DFT results

Compound & Space group & Theory & Remark & Reciprocal of the direction-averaged inverse hole effective mass [m_0] \\
\hline
monoclinic S2 Sb3 Sc1 Se2 Te2 & Cm, No. 8 & r2SCAN+D3(BJ) & doubtful & 1.132 \\